Compound & Space group & Functional & Magnetic moment per atom [μ_B/atom] \\
\hline
B$_{2}$BaHfO$_{6}$ & R$\bar{3}$c, no. 167 & r2SCAN & 0.00 \\